Simulation summary

[vdW-DF2] IrPd2Sn4 [R-3m], (10-11) surface, 10.8 Å film: electronic DOS in a window of about ±0.2 eV centered on the Fermi energy = 0.519 states/eV per atom